Simulation summary

Al4 Ca1 Po8 Sr1 in P422; HSE06; enthalpy of mixing ΔH_mix from the I422 end members SrAl2Po4 and CaAl2Po4: 0.271 meV per atom